First-principles data

BBi5Ga3In [R3m, no. 160] | HSE06 | average volume per atom: 31 Å^3/atom
Zr2HfC2N [P-3m1] | GGA-PBEsol | average volume per atom: 12 Å^3/atom